Calculated properties

## KGd(CO3)2 (space group C2/c, #15)
DFT-r2SCAN results
K0: 57 GPa

## Sc2GeTe4 (space group R-3m)
r2SCAN+rVV10 results
formation energy from the elements: -0.97 eV atom⁻¹

## Lu2Mg5O8 (space group I4/mmm, #139)
DFT-r2SCAN results
K0: 158 GPa

## La3SmNi4 (space group P3m1, #156)
DFT-r2SCAN results
V/N: 25.5 Å³ per atom